r²SCAN+SOC gives Sc₁₅Mo₃N₁₆F₂ (space group #5) (middle pair) (remark: doubtful: it includes the strain energy of another functional's geometry) a defect–defect interaction energy (negative if attractive) of 0.922 eV. r²SCAN gives As substituting for Te (site 1 of 2) in Hf4SnSe8Te2 (space group P3m1) (1 in 6) (remark: doubtful: it includes the strain energy of another functional's geometry) a substitutional energy of 1.07 eV. HSE06 predicts that Co21Ga2B6 (space group Fm-3m) (remark: doubtful: the cells may be in different spin or electronic states, so their differences needn't come from the stated change) has an average DOS within approximately ±0.4 eV of the Fermi level of 0.290 states/eV per atom, a spin polarisation near the Fermi level of -38.75 % and a maximum atom-resolved spin moment of 2.262 μ_B. HSE06 predicts that a neutral As vacancy (site 7 of 7) in Ga4Al4As7Sb (space group Cm) (32-atom cell, from the pure elements) (remark: doubtful: it includes the strain energy of another functional's geometry) has a formation energy E_f of 4.00 eV. r²SCAN predicts that sulfur substituting for chlorine in Cu₂Te₂O₅Cl₂ (space group #81) (12.5% S) (remark: not the ground state) has a unit-cell parameter a of 7.707 Å, a c of 6.271 Å, an average distance from the dopant site to its nearest neighbor of 2.146 Å and a per-atom volume change ΔV/V_0 of -0.482 %. BEEF-vdW gives mercury substituting for gold (12-fold site) in Au₇Cu₂ (space group #189) (1 in 21) a substitutional energy of 0.41 eV. revTPSS predicts that Cd₄O₂TeSe (space group #82) has a calculated energy gap of 0.00 eV. HSE06 predicts that magnesium substituting for bismuth (site 1 of 3) in ordered Hf₀.₂₅Zr₀.₇₅Bi (space group #59) (1 in 16) has an average DOS within approximately ±0.4 eV of the Fermi level of 0.467 states/eV per atom. PBEsol gives Cu substituting for Zn in Pd3ZnO6 (space group Cmmm) (1 in 4) a net spin magnetisation per cell of 0.991 μ_B and a maximum atom-resolved spin moment of 0.494 μ_B. mTASK predicts that a neutral boron vacancy in Ta₂FeB₂ (space group #127) (30-atom cell) has an average DOS within approximately ±0.4 eV of the Fermi level of 0.330 states/eV per atom, a spin polarisation near the Fermi level of 1.57 %, a net spin magnetisation per cell of 12.32 μ_B and a maximum atom-resolved spin moment of 2.607 μ_B. PBEsol predicts that MnNb₂Ge (space group #40) has a formation energy from the elements of -0.28 eV/atom. r²SCAN predicts that a neutral calcium antisite on the copper site in ordered Sr₀.₅Ca₀.₅CuP (space group #164) (24-atom cell) has an average DOS within approximately ±0.4 eV of the Fermi level of 0.302 states/eV per atom. PBEsol predicts that ScTa₂VRu₄ (space group #123) has a calculated energy gap of 0.00 eV. OFR2 predicts that YRh₂Sn (space group #139) has an average DOS within approximately ±0.4 eV of the Fermi level of 0.469 states/eV per atom. HSE06 predicts that a (101)-oriented film of Ti₂Ni (about 14 Å thick ({310} on the underlying cubic axes), with Zr for the outermost Ti) has a work function φ of 3.09 eV. HSE06+D3(BJ) gives ZrTi₂SnSe₈ (space group #10) a calculated energy gap of 0.20 eV. HSE06 predicts that a Fe₂Si(101̄0) slab (space group #189) (11.1 Å film) has a net magnetization of 1.65 μB per atom. PET-OMat-S (machine-learned potential) predicts that Pt₉Ge₅As (space group #63) (far pair) has a defect–defect interaction energy (negative if attractive) of 0.003 eV. r²SCAN predicts that Sr6Te5Se (space group C2/m) has a formation energy from the elements of -2.09 eV/atom. PBEsol predicts that Cu₂ZrS₃ (space group #12) (remark: doubtful) has a hole conductivity effective mass (directional harmonic mean) of 0.663 m₀. mTASK gives hafnium substituting for lanthanum (site 1 of 2) in La₄MnOSe₆ (space group #186) (1 in 8) a net spin magnetisation per cell of 9 μ_B and a maximum atom-resolved spin moment of 4.557 μ_B. PET-OMat-S (machine-learned potential) predicts that a neutral palladium antisite on the aluminum site in Pd₉Al₂Bi (space group #123) (48-atom cell, from the pure elements) has a formation energy E_f of 2.45 eV. vdW-DF3-opt2 gives a neutral S vacancy in Hg4SSe2Te (space group I-42m) (32-atom cell, from the pure elements) a formation energy E_f of 1.71 eV. PBEsol predicts that niobium substituting for tungsten (site 1 of 5) in ordered WGe₀.₂Si₁.₈ (space group #107) (5% Nb) has an average DOS within approximately ±0.4 eV of the Fermi level of 0.166 states/eV per atom.